Computed values

- alpha-CuInSe<sub>2</sub>: r2SCANh calculated widest band gap in the vicinity of the Fermi level 0.698 eV, calculated HOMO-LUMO energy gap ΔE<sub>HL</sub> 0.698 eV; vs measured: band gap = 1.02 eV (chalcopyrite, approximate)
- tetragonal CaZn<sub>2</sub>GaAl in I-4m2: HSE06 density of states within about 0.2 eV of the Fermi energy 0.294 states/eV per atom
- orthorhombic K<sub>3</sub>H<sub>2</sub>F in Immm: SCAN+rVV10 volume per atom 20.4 Å3/atom
- tetragonal NiAgAl<sub>3</sub> in I4mm: PBEsol density of states within about 0.4 eV of the Fermi energy 0.425 states/eV per atom
- orthorhombic Sc<sub>2</sub>TiO<sub>5</sub> in Cmc2<sub>1</sub>: HSE06 calculated widest band gap in the vicinity of the Fermi level 4.982 eV, calculated HOMO-LUMO energy gap ΔE<sub>HL</sub> 4.982 eV
- monoclinic Pb<sub>4</sub>S<sub>3</sub>Te in Cm, neutral missing S atom (4-fold site), 32-atom supercell, referenced to the pure elements: r2SCAN+rVV10 E<sub>form</sub> 2.54 eV
- TiNbW2N4 in Amm2, no. 38, Va_W^{0} defect (site 2 of 2), pure-element reservoirs, 24-atom supercell: r2SCAN E<sub>form</sub> 0.32 eV
- tetragonal Y<sub>2</sub>ZrPd<sub>9</sub> in P4/mmm, neutral missing Pd atom (site 2 of 4), 24-atom supercell: HSE12s density of states within about 0.4 eV of the Fermi energy 0.207 states/eV per atom
- Nb12InSb3 in Pmmm, neutral C interstitial, 32-atom cell: r2SCAN greatest distance moved by any host atom 0.374 Å
- lithium niobite (LiNbO<sub>2</sub>), substitutional Ir impurity at the Li site, x_Ir = 12.5%: r2SCAN total magnetic moment per cell 2 Bohr magnetons, maximum atom-resolved spin moment 1.456 Bohr magnetons
- tetragonal AuCu<sub>2</sub>Zn in I4/mmm: PET-MAD-S 1.6 (machine-learned potential) B<sub>0</sub> 127 GPa
- hexagonal MgCd<sub>3</sub>B<sub>8</sub> in P6/mmm: OFR2 calculated band gap 0.00 eV
- orthorhombic Y<sub>2</sub>Pt<sub>3</sub>NiGe<sub>4</sub> in C222, substitutional Al impurity at the Ge site (site 2 of 3), on 1 of 12 sublattice sites: MACE-MPA-0 (machine-learned potential) substitution energy E<sub>sub</sub> -0.95 eV
- monoclinic Pb<sub>2</sub>MgCdSn<sub>2</sub>Se<sub>6</sub> in C2: PBEsol (remark: doubtful: it relaxed to a cell whose proportions differ from the given one's by over 8%) median optical transition energy 2.375 eV, mixing enthalpy with respect to Imm2 PbCdSnSe<sub>3</sub> and Imm2 PbMgSnSe<sub>3</sub> 0.192 meV per atom
- L21 Co<sub>2</sub>MnGa, neutral missing Co atom, 32-atom supercell, referenced to the pure elements: r2SCAN (remark: doubtful: it includes the strain energy of another functional's geometry) E<sub>form</sub> 1.16 eV
- trigonal Pd<sub>13</sub>Tl<sub>9</sub> in P-3m1, neutral missing Pd atom (site 3 of 4), 44-atom supercell: HSE06 density of states within about 0.4 eV of the Fermi energy 0.296 states/eV per atom
- Ti6TaAlC4 in P-6m2, neutral Ti vacancy (site 1 of 3), 48-atom cell: PBEsol density of states within about 0.4 eV of the Fermi energy 0.505 states/eV per atom
- tetragonal TiNb<sub>2</sub>Ga<sub>2</sub> in P4/mbm: HSE06 calculated band gap 0.00 eV
- tetragonal CaZrIr<sub>2</sub> in P4/mmm, (110) slab, 4.5 Å thick: LDA work function φ 3.36 eV
- tetragonal CaBiO<sub>2</sub>I in I4mm: PBEsol calculated band gap 2.03 eV
- tetragonal LiAlTe<sub>2</sub> in I-42d, (110) slab, 20.2 Å thick: LAK valence band maximum below the vacuum level 5.91 eV
- HfZr2TaSe8 in P2/m, S substituting for Se (site 3 of 4), 1 in 16: r2SCAN density of states within about 0.4 eV of the Fermi energy 0.290 states/eV per atom
- rhombohedral RbMg<sub>4</sub>Sb<sub>3</sub> in R-3m, substitutional Bi impurity at the Mg site (4-fold site), on 1 of 16 sublattice sites: r2SCAN length of lattice vector a 4.787 Å, c 38.85 Å, average nearest-neighbor distance at the 4-coordinate dopant site 3.105 Å, change in cell volume per atom 1.998 %
- orthorhombic MgAl<sub>2</sub>O<sub>4</sub> in Cmcm, substitutional Ir impurity at the Al site, on 1 of 12 sublattice sites: HSE06 calculated widest band gap in the vicinity of the Fermi level 4.834 eV, calculated HOMO-LUMO energy gap ΔE<sub>HL</sub> 4.834 eV
- tetragonal NiTaO<sub>4</sub> in I4<sub>1</sub>md: PET-OMat-S (machine-learned potential) frequency of the lowest Γ-point optical mode (negative values denote imaginary frequencies) 90.49 1/cm
- tetragonal NiAsO<sub>4</sub> in I4<sub>1</sub>md: WC (remark: doubtful: it includes the strain energy of another functional's geometry) heat of formation -1.01 eV per atom
- orthorhombic MnFe<sub>3</sub>Co in Imm2: MEAM (force field) frequency of the lowest Γ-point optical mode (negative values denote imaginary frequencies) 92.26 1/cm
- 2H-NbTe<sub>2</sub>, two-dimensional structure, 1 ML: BEEF-vdW energy of cleavage 0.29 J m⁻²
- orthorhombic InAl<sub>5</sub>P<sub>6</sub> in C222, substitutional S impurity at the P site (next to 3 Al and 1 In), on 1 of 12 sublattice sites: PBEsol substitution energy E<sub>sub</sub> 0.16 eV
- tetragonal TiMn<sub>3</sub>Ir<sub>2</sub>Al<sub>2</sub> in P-4m2: HISS density of states within about 0.4 eV of the Fermi energy 0.239 states/eV per atom, DOS spin polarization near E<sub>F</sub> 50.58 %, maximum atom-resolved spin moment 4.200 Bohr magnetons
- Ni9Zn2Sb in P4/mmm, P substituting for Sb, 1 in 4: optPBE-vdW density of states within about 0.4 eV of the Fermi energy 1.047 states/eV per atom, DOS spin polarization near E<sub>F</sub> -26.09 %, total magnetic moment per cell 9.089 Bohr magnetons, maximum atom-resolved spin moment 0.403 Bohr magnetons
- trigonal Zn<sub>2</sub>InSb<sub>2</sub> in P-3m1, (11-20) slab, 6.5 Å thick: HSEsol+SOC work function φ 4.78 eV